Computed values

Sr₆Zn₅Al (#65), (100)-oriented surface, 8.1 Å film; WC; density of states N(E) averaged over approximately EF ± 0.2 eV: 0.947 states/eV per atom
NbCo₄Al₅ (#123), (110)-oriented surface, 6.0 Å film; GGA-PBEsol; density of states N(E) averaged over approximately EF ± 0.2 eV: 0.908 states/eV per atom
Ru₃GaAl₂ (#65); HSE03; density of states N(E) averaged over approximately EF ± 0.2 eV: 0.704 states/eV per atom
TaRu₂ (#141), (001)-oriented surface, 12.0 Å film; BEEF-vdW; density of states N(E) averaged over approximately EF ± 0.2 eV: 0.929 states/eV per atom
Pd₂ZnIn (#225); HSE; density of states N(E) averaged over approximately EF ± 0.2 eV: 0.294 states/eV per atom; average Fermi velocity: 12.15 10⁵ m/s
MnPt₂Al₄ (#166); LDA; density of states N(E) averaged over approximately EF ± 0.2 eV: 0.707 states/eV per atom; spin polarisation in the vicinity of the Fermi level: -73.24 %; maximum atom-resolved spin moment: 1.769 μB
TaV₅C₄ (#12), (100)-oriented surface, 6.1 Å film; HSE; density of states N(E) averaged over approximately EF ± 0.2 eV: 0.627 states/eV per atom
TaWCr₂ (#225); MGGAC; density of states N(E) averaged over approximately EF ± 0.2 eV: 0.594 states/eV per atom; average Fermi velocity: 5.049 10⁵ m/s
Mn₃P (#63), (001)-oriented surface, 3.4 Å film; r2SCAN+rVV10 (remark: not the ground state); density of states N(E) averaged over approximately EF ± 0.2 eV: 0.488 states/eV per atom; spin polarisation in the vicinity of the Fermi level: -2.30 %; maximum atom-resolved spin moment: 3.922 μB
HfZrTaSe₆ (#146), ultrathin sheet, 1 layer; BEEF-vdW; density of states N(E) averaged over approximately EF ± 0.2 eV: 0.443 states/eV per atom
FeRhCo₂ (#119); r2SCAN+rVV10; density of states N(E) averaged over approximately EF ± 0.2 eV: 0.704 states/eV per atom; average Fermi velocity: 3.987 10⁵ m/s; spin polarisation in the vicinity of the Fermi level: -58.20 %; maximum atom-resolved spin moment: 3.079 μB
ZrAsS (#71), (100)-oriented surface, 7.2 Å film; r²SCAN; density of states N(E) averaged over approximately EF ± 0.2 eV: 0.240 states/eV per atom